DFT results

fcc Co, substitutional gold impurity / RPBE (remark: this method missed its lab check) / Ω$_{rel}$ 7.6 Å3 / biaxial strain coefficient of the formation energy, (111) plane, tensile strain positive -130 meV/% / ∂E$_{form}$/∂ε for [100] uniaxial loading with free lateral relaxation, tensile strain positive -24 meV/%